Computed values

m-HfO₂, complex formed by a Cu interstitial and Sc at the Hf position, charge +1, spin 1/2, about C1 symmetry, nucleus: Cu with 4 O at 1.90 to 1.93 Å, 1 Sc at 2.51 Å and 1 Hf at 2.59 Å, part of the defect and with the most spin
functional: r2SCAN on HSE06 geometries
remark: transition-metal guests' couplings missed their lab check; much of the isotropic part may be the PAW potential's error; the orbital term is left out, and may be large
isotropic hyperfine coupling constant a_iso for ⁶³Cu: -347 MHz